Calculated properties

reconstructed hydroxylated tetragonal SrTiO3(001) with SrO termination, μ2-OH bridging two Sr plus lattice OH, after adsorption of 3.3 HCl/nm², reaction HCl(g) → HCl(surface, split or whole), surface unit cell of 1.21 nm²; r2SCAN+rVV10 (remark: not checked against measurements; a rebuilt layer, which a real surface needn't reach); mean reaction energy (from zero up to this coverage) -1.97 eV; mean reaction energy (from 1.7 per nm² up to this coverage) -1.83 eV
h-BN [P63/mmc], Mg on B's site next to O on N's site, at the measured lattice, charge -1, spin 1/2, about Cs symmetry, nucleus: N with 3 B at 1.44 to 1.51 Å and 1 Mg at 2.29 Å, 1.51 Å from the atom with the most spin; r2SCAN on HSE06 geometries (remark: in a test radical the isotropic part was over 25% off the all-electron value); isotropic ¹⁴N hyperfine coupling a 21.0 MHz; axial ¹⁴N hyperfine coupling b (A∥ = a + 2b) 2.02 MHz
subsurface P_i below the stepped Ir(211) surface, 1.4 P atoms/nm², lowest-energy site 2.15–4.3 Å below the surface; r2SCAN+rVV10 on rescaled rev-vdW-DF2 geometries (remark: the same calculation in rev-vdW-DF2 missed its lab check on pure metals; metastable, as a structure with a displaced host atom lies over 1 eV lower); absorption energy (P taken from gaseous PH3 minus 3/2 H2, negative if exothermic) 2.92 eV; energy relative to P on the surface 5.79 eV
zinc-blende SiGe, B–F complex (B(Ge)–F(i)), an ordered alloy, charge -1, spin 1/2, about Cs symmetry, nucleus: F with 1 Si at 1.65 Å, part of the defect, 2.24 Å from the atom with the most spin; DD-PBE0 on HSE06 geometries (remark: this charge is never the stable one; probably depends on the cell's size); isotropic ¹⁹F hyperfine coupling a 350 MHz; axial ¹⁹F hyperfine coupling b (A∥ = a + 2b) 19.6 MHz; net spin on the atom (in its Voronoi cell) 0.034 electrons
amorphous indium gallium zinc oxide (In:Ga:Zn = 3:1:1 in atomic ratio) with interstitial oxygen, at a site where it rests at charge 0 as a peroxide ion, with O bonded to Zn at 2.00 Å, In at 2.19 Å, In at 2.21 Å, and O bonded to In at 2.33 Å, In at 2.42 Å, Zn at 2.50 Å, In at 2.55 Å; HSE06 (relaxed in HSE06) (remark: a learned potential made the glass; not checked against measurements, and a related check on crystals missed; one site in one model; includes a lasting rearrangement of the glass); transition level below conduction band (-1/-2) 0.89 eV; transition level above valence band (0/-2) 1.45 eV; transition level above valence band (-1/-2) 1.31 eV
interstitially incorporated Sn in amorphous HfO2, defect charge 0, energetically preferred site of each cell, arithmetic mean over cells; r2SCAN (remark: a learned potential made the glass); Bader charge of Sn 0.50 e; net spin moment 0.0 μB
reaction Hf(CH3O)(MeCp)2(NH3)* → Hf(CH3O)(MeCp)2(NH2)* + H* on Hf/N-terminated HfN(100); harmonic transition-state theory on RPBE//rev-vdW-DF2; log10 of the forward rate constant in s⁻¹ (200 °C) 8.3; log10 of the forward rate constant in s⁻¹ (300 °C) 9.0; log10 of the forward rate constant in s⁻¹ (400 °C) 9.5; log10 of the backward rate constant in s⁻¹ (300 °C, per site at unit coverages) -7.5
cubic AlRu [Pm-3m], pair of substitutional silicon (replacing aluminum) and interstitial oxygen atoms, CsCl-type, supercell with 108 lattice sites; r2SCAN; Si-O distance (in the most stable configuration found) 4.46 Å
hydroxylated α-cristobalite SiO2(101) (single silanols, 4.9 OH/nm²), band of the C-H stretch of CH2 bonded to C and N (the higher in wavenumber of 2 such; 7 modes per cell) at the reacting site after the step O-H* + Hf(NEt2)4 → O-Hf(NEt2)3* + HNEt2, 1.6 nm² supercell; r2SCAN+rVV10 (remark: not checked against measurements; the product may have lower forms); infrared intensity (per cell, field normal to the surface) 12 km/mol
a shorted capacitor of polar (Pca21) ZrO2 (001) between Ti-ended TiN(111) electrodes, 8 cation planes thick, rock-salt TiN strained to fit the film, abrupt single-domain model, polarization counted from cubic fluorite, with 1/2 O added and 1/2 H added for each outermost cation at its top interface, polarized toward the top interface; r2SCAN+rVV10 (remark: the same calculation in HSE06 missed its lab check); electron barrier (interface that the polarization points away from) 0.87 eV; electron barrier (interface that the polarization points toward) 0.68 eV; hole barrier (interface that the polarization points away from) 3.58 eV; hole barrier (interface that the polarization points toward) 3.77 eV
wz-AlN:Sr,Hf with 12.5% Sr and 12.5% Hf as percentages of all cation sites, zero external stress, random alloy modelled by one Al36Sr6Hf6N48 SQS; r2SCAN+rVV10; effective coordination number of N 3.5; mean bond length of N 1.929 Å
reaction Al(Me-amd)I* → Al(Me-amd)* + I* on Al-terminated NiAl(100), Me-amd: N,N'-dimethylacetamidinate; r2SCAN+rVV10//rev-vdW-DF2 (remark: the same calculation in rev-vdW-DF2 missed its lab check); activation barrier from the adsorbed reactant 0.52 eV
oxygen-vacancy–hydrogen complex near the interface of HfO2-capped GaN(0001), depth 0.8 Å in a-HfO2 from interface 1 with the Ga face (0001) of GaN; HISS (remark: one site in one model; a metastable level in HSE06; the passivant doesn't stay bonded at the defect; includes a wider rearrangement of the stack; the same calculation in HSE06 missed its lab check); transition level above valence band of GaN (+3/+2) 2.38 eV; transition level above valence band of GaN (+2/+1) 1.29 eV
amorphous indium-zinc oxide (1:3 In:Zn), Zn atom (bonded to 4 O at 1.96 to 2.04 Å), pristine structure from quench run 7; r2SCAN (remark: such values missed their lab check; a learned potential made the glass); quadrupole coupling C_Q of ⁶⁷Zn 14.6 MHz; field-gradient asymmetry η 0.25
FeCl2(10-14) slab, reaction Fe* + 2 Cl* + CH4(g) → Fe vacancy + FeCl(CH3)(g) + HCl(g) at a top Fe atom (originally bonded to 5 Cl), surface unit cell of 1.50 nm²; RPBE//r2SCAN+rVV10 (remark: r2SCAN+rVV10 missed its lab check on which materials etch; includes a rearrangement of the surface; its electronic state is in doubt; the vacancy's form may be peculiar to r2SCAN+rVV10); overall reaction energy per atom removed 2.13 eV
amorphous HfAl2O5 network, reaction Hf-O + NH3 → Hf-NH2 + H-O of one molecule with one Hf-O bond, one bond chosen for product stability, 1.96 Å long, coordination 6 O at the attacked Hf and 2 Hf at the leaving O, angle at that O 139°; r2SCAN on r2SCAN+rVV10 geometries (remark: not checked against measurements; a learned potential made the glass; other bonds change too; the search is unsure in glasses with a metal); energy of the molecule beside the bond before it reacts (relative to the free gas and the empty glass) 1.18 eV